- Ti2Pd2GaBi [I-42d], (110) surface, 4.3 Å film: HSE06 ionization potential 4.3 eV
- Y2MnAsO8 [I-4m2], (100) surface, 10.6 Å film: LDA ionization potential 6.0 eV
- 3R-CuAlO₂, (11-20) surface plane, thickness t = 7.1 Å: r2SCAN+D3(BJ) ionization potential 4.6 eV
- ScInN₂ [P3m1], (11-20) surface plane, thickness t = 7.1 Å: r2SCAN+D3(BJ)-ATM ionization potential 4.7 eV
- BaSr2O3 [Immm], (100) surface, 5.5 Å film: r2SCAN ionization potential 2.8 eV
- Al₃PAs₂ [I-4m2], (100) surface plane, thickness t = 4.0 Å: r2SCAN ionization potential 5.9 eV
- CdClI [P2₁/m], isolated sheet, 1-layer: r2SCAN+D3(BJ) ionization potential 6.7 eV
- PbFCl-type HoSF, (100) surface plane, thickness t = 3.7 Å: HSE12s ionization potential 7.1 eV